{"compound": "aqueous-phase rupture of the Ge–N linkage in GeF3-NH2, a molecular model of surface-oxidised germanium nitride, by H2O2 whose O–O bond stays unbroken", "system": "microsolvated by 3 extra waters, 1 mol/L etchant, associative route", "method": "ωB97M-V/SMD//B3LYP-D4", "remark": "this method missed its lab check; no saddle was found, so a constrained structure stands in for it", "electronic energy of the first transition state relative to the separated reactants (Ge-O forms) [kJ/mol]": -23.6}
{"compound": "Mg_3 supported on non-terminated Ge(100) with a p(2×2) buckled-dimer structure", "system": "most stable configuration found, no reaction with the surface", "method": "GGA-PBEsol", "remark": "the same calculation in r2SCAN+rVV10 missed its lab check; may include a change of the surface itself; a much lower form may have been missed; the heaped form may be barely stable, or a saddle; the flat form isn't level", "binding energy per atom against isolated adatoms (positive if bound) [eV]": 0.07, "energy to detach one atom as an isolated adatom [eV]": 0.17, "energy per atom relative to the bulk metal [eV]": -0.14, "binding energy per atom against free atoms (positive if bound) [eV]": 1.85}
{"compound": "bulk ZnSe (F-43m) in which Sb substitutes for 6.25% of the Se (N_Sb = 1.4×10²¹ cm⁻³)", "system": "periodically doped with neutral impurities, r2SCAN cell parameters from before doping", "method": "r²SCAN", "remark": "not checked against measurements", "mean linear lattice strain if the cell were freed [%]": 0.488, "linear lattice strain per dopant density [Å³]": 3.55, "calculated change in the band gap from the dopants' lattice strain alone [eV]": -0.063}
{"compound": "In-Ga-O in the amorphous phase (In:Ga at. ratio 3:1)", "system": "O atom (bonded to 2 In and 1 Ga; 3.75 Å from the defect) at interstitial H (charge -1; as H on metal; nearest metals Ga at 1.6 Å, Ga at 2.9 Å, In at 2.9 Å, In at 3.0 Å and Ga at 3.2 Å)", "method": "HSE06 on r2SCAN geometries", "remark": "such values missed their lab check; a learned potential made the glass; usually not the lowest form at this charge", "quadrupole coupling C_Q of ¹⁷O [MHz]": 5.80}
{"compound": "bare WC(0001), ending in W", "system": "ordered monolayer of the carboxylic acid C19H38O2 (R-COOH → RCOO* + ½ H2, R = octadecyl), packing density 5.47 molecules/nm², 2 per supercell", "method": "rev-vdW-DF2", "remark": "this kind of calculation missed its lab check; a carboxylate has bent over, and binds through its carbon too", "monolayer thickness (from the uncoated surface's top atom to the molecules', not counting H) [Å]": 22.6}
{"compound": "silanol-terminated SiO2 (α-cristobalite, (101) face) with 4.9 single ≡Si–OH sites per nm²", "system": "C atom (in C3H9ClSbSiTe; bonded to 3 H and Si; one of 3 alike) of the adsorbed product of the step O-SbCl2* + Te(SiMe3)2 → O-SbCl(Te(SiMe3))* + SiMe3Cl (earlier: SbCl3 binds at O-H and loses Cl as HCl), θ = 0.61 nm⁻²", "method": "r2SCAN ΔSCF on r2SCAN+rVV10 geometries", "remark": "not checked against measurements; the product may have lower forms", "initial-state part of the C 1s shift (relative to C bonded to 3 H and Si in gaseous Te(SiMe3)2) [eV]": 0.18}
{"compound": "excess helium atom in a-Ti37Al27C36", "system": "in one cell, at the most stable site, with nearby atoms Ti 1.87, Al 2.41, Al 2.48 Å away", "method": "r²SCAN", "remark": "a learned potential made the glass", "Bader charge of He [e]": -0.12, "rough partial volume of He [Å³]": 5.5, "largest displacement of a host atom (one of Al) [Å]": 0.45}
{"compound": "OH-terminated bixbyite In2O3(111) with a bridging OH density of 3.4 nm⁻²", "system": "surface In atom (bonded to 5 O, and to N of the adsorbate; 1.6 Å below the adsorbate-free surface's top heavy atom) beside the adsorbed product of the step O-H* + ZrCp(NMe2)3 → O-Zr(C5H5)(NMe2)2* + HNMe2, θ = 0.56 nm⁻²", "method": "HSE06 ΔSCF on r2SCAN+rVV10 geometries", "remark": "its lab check passed, but had no case like this; the product may have lower forms", "core-level In 3d5/2 binding-energy shift (relative to the substrate's own line) [eV]": 0.22}
{"compound": "3C-SiC", "space_group": "F-43m", "system": "Pd interstitial defect, at the energy minimum of the migration path", "method": "r²SCAN", "remark": "not checked against measurements", "lowest principal value of the elastic dipole (positive if it expands the crystal) (charge +1, Fermi level at the valence band top) [eV]": 19.8, "middle principal value of the elastic dipole (positive if it expands the crystal) (charge +1, Fermi level at the valence band top) [eV]": 24.1, "highest principal value of the elastic dipole (positive if it expands the crystal) (charge +1, Fermi level at the valence band top) [eV]": 36.9}
{"compound": "Ga-Zn-O in the amorphous phase (Ga:Zn at. ratio 5:1)", "system": "O atom (bonded to 2 Ga and 1 Zn at 1.83 to 1.98 Å), defect-free quenched configuration #5", "method": "r2SCAN with semicore states", "remark": "such values missed their lab check; a learned potential made the glass", "quadrupole coupling C_Q of ¹⁷O [MHz]": 5.49}
{"compound": "InP", "system": "C substitutional on P next to a vacant P site, global-minimum configuration found for each charge state", "method": "r²SCAN", "lowest principal value of the elastic dipole (positive if it expands the crystal) (charge 0) [eV]": -18.3, "middle principal value of the elastic dipole (positive if it expands the crystal) (charge 0) [eV]": -12.2, "highest principal value of the elastic dipole (positive if it expands the crystal) (charge 0) [eV]": -9.0}
{"compound": "an O vacancy near the interface of SiO2 on Si(001) (model 3)", "system": "4.2 Å into the amorphous SiO2 from interface 1, at a site bonded to 2 Si", "method": "HSE", "remark": "one site in one model; shallow levels aren't counted", "stable charge across the gap of Si [e]": 0.00}
{"compound": "rutile GeO2", "space_group": "P42/mnm", "system": "F substitutional on O next to a vacant O site, charge 0, spin 1/2, about C2v symmetry, nucleus: F with 1 Ge at 1.82 Å, part of the defect, 2.18 Å from the atom with the most spin", "method": "HSE", "remark": "in a test radical the isotropic part was over 25% off the all-electron value", "principal ¹⁹F hyperfine value (smallest in size) [MHz]": -79.8, "principal ¹⁹F hyperfine value (middle in size) [MHz]": -82.0, "principal ¹⁹F hyperfine value (largest in size) [MHz]": 91.9, "core-polarization part of the isotropic ¹⁹F hyperfine coupling [MHz]": -39.0}
{"compound": "triclinic Ge4Se3S", "space_group": "P-1", "system": "Na interstitial defect, chemically ordered alloy", "method": "r2SCAN+rVV10", "distance from the Na atom to its nearest neighbour, S (charge +1) [Å]": 2.50}
{"compound": "bimolecular gas-phase exchange WH3(O)F + BH3 → WH4(O) + BH2F", "method": "collision-limit rate theory on PBE0-D3(BJ)//ωB97X-D3(BJ)", "remark": "not checked against measurements; no saddle was found, and the real rate may be far lower", "log10 of an upper bound on the rate constant in cm³ molecule⁻¹ s⁻¹ (100 °C, high-pressure limit)": -14.9, "log10 of an upper bound on the rate constant in cm³ molecule⁻¹ s⁻¹ (200 °C, high-pressure limit)": -13.5, "log10 of an upper bound on the rate constant in cm³ molecule⁻¹ s⁻¹ (300 °C, high-pressure limit)": -12.6, "log10 of an upper bound on the rate constant in cm³ molecule⁻¹ s⁻¹ (400 °C, high-pressure limit)": -11.9}
{"compound": "SiH3 adsorbed on Co/Si-terminated CoSi(100) precovered with 0.6 iPr-dad per nm²", "system": "1.56 nm² cell, iPr-dad: 1,4-diisopropyl-1,4-diazabutadiene", "method": "r2SCAN+rVV10//rev-vdW-DF2", "remark": "the same calculation in rev-vdW-DF2 missed its lab check on clean surfaces; the energy of spin polarization is rev-vdW-DF2's; the slab's lower magnetic state isn't used", "formation energy (against SiH4(g) and H2(g)) [eV]": -1.63}
{"compound": "monoclinic HfO2", "system": "In substitutional on Hf next to a S substitutional on O, charge +1, on the O site with 3 Hf at 2.04 to 2.14 Å, atom: O with 1 S at 1.71 Å, 2 Hf at 2.13 to 2.19 Å and 1 In at 2.47 Å, 1.7 Å from the defect", "method": "r2SCAN ΔSCF", "remark": "such values missed their lab check", "core-level O 1s binding-energy shift (relative to the same site in the perfect crystal) [eV]": 2.05, "core-level O 1s binding-energy shift (relative to the mean over O's sites in the perfect crystal) [eV]": 1.81, "initial-state part of the O 1s shift (relative to the same site in the perfect crystal) [eV]": 2.19, "final-state (screening) part of the O 1s shift (relative to the same site in the perfect crystal) [eV]": -0.14}
{"compound": "gaseous BCl2(NH3)", "system": "name: amminedichloroboron", "method": "binary-encounter-Bethe (BEB) theory on G0W0 levels//ωB97X-D3(BJ)", "remark": "not checked against measurements", "total electron-impact ionization cross section at 50 eV [Å²]": 12.5, "total electron-impact ionization cross section at 70 eV [Å²]": 12.9, "total electron-impact ionization cross section at 100 eV [Å²]": 12.2, "total electron-impact ionization cross section at 200 eV [Å²]": 9.37, "total electron-impact ionization cross section at 500 eV [Å²]": 5.35, "total electron-impact ionization cross section at 1000 eV [Å²]": 3.21}
{"compound": "elementary step Al(CH3)3* → Al(CH3)2* + CH3* on RhAl(110) (Al/Rh termination) precovered with 11.9 F per nm²", "system": "simulation cell of 1.01 nm² in the surface plane", "method": "harmonic transition-state theory on r2SCAN+rVV10//rev-vdW-DF2", "remark": "the same calculation in rev-vdW-DF2 missed its lab check on clean surfaces' barriers; the layer has a lower arrangement that the search missed; the saddle has no imaginary mode on a rigid slab; the surface itself rearranges; counts from the reactant's rearranged layer; may include a further rebuilding of the surface; may be too fast, as any rise to the separated fragments isn't counted", "log10 of the reaction probability per collision from the gas (300 °C, if the layer doesn't block it)": 0.0}
{"compound": "Ir(CH2CHCH2)(CO)3* dissociation into Ir(CH2CHCH2)(CO)2* and CO* on O-precovered Ir(111) (7.4 O/nm²)", "system": "simulation cell of 1.61 nm² in the surface plane", "method": "harmonic transition-state theory on r2SCAN+rVV10//rev-vdW-DF2", "remark": "the same calculation in rev-vdW-DF2 missed its lab check on clean surfaces' barriers; may be too fast, as any rise to the separated fragments isn't counted", "log10 of the reaction probability per collision from the gas (300 °C, if the layer doesn't block it)": 0.0}
{"compound": "Rh(Me-amd)(CO) adsorbed on Si-terminated MnP-type RhSi(011) (axes b < a < c) precovered with 15.2 Si per nm²", "system": "1.58 nm² cell, Me-amd: N,N'-dimethylacetamidinate", "method": "rev-vdW-DF2", "remark": "the surface itself rearranges; an adsorbed state may be short-lived", "net Bader charge on the adsorbate [e]": -1.19, "work function change on adsorption [eV]": -0.73, "highest harmonic wavenumber of the adsorbate [cm-1]": 3069}
{"compound": "cubic C", "space_group": "Fd-3m", "system": "N at a substitutional site next to Sn at a substitutional site, charge 0, spin 1/2, about Cs symmetry, nucleus: N with 2 C at 1.41 Å and 1 Sn at 1.85 Å, part of the defect, 2.01 Å from the atom with the most spin", "method": "r2SCAN on HSE06 geometries", "remark": "in a test radical the isotropic part was over 25% off the all-electron value", "isotropic ¹⁴N hyperfine coupling a [MHz]": 129, "axial ¹⁴N hyperfine coupling b (A∥ = a + 2b) [MHz]": 9.78}
{"compound": "second transition state in the aqueous oxidation of the Si-H bond of SiH2(OH)-H by peracetic acid", "system": "3 further explicit waters, etchant at 1 mol/L, multistep oxidation; at this point: 2 H transfers", "method": "B3LYP-D4/C-PCM", "Si-H distance (bond to the leaving group) [Å]": 1.492, "magnitude of the imaginary frequency [cm-1]": 294}
{"compound": "shorted capacitor of (0001)-oriented wurtzite-type GaN with (001)-oriented, RuO2-terminated SrRuO3 electrodes", "system": "8 cation planes thick, cubic perovskite SrRuO3 strained to fit the film, single domain, at the interface that the polarization points away from", "method": "r2SCAN+rVV10", "remark": "not checked against measurements; an electrode reconstructed; an interface reacted", "areal density of N-N bonds [per nm²]": 1.3, "shortest length of N-N bonds [Å]": 1.29, "mean length of N-N bonds [Å]": 1.29}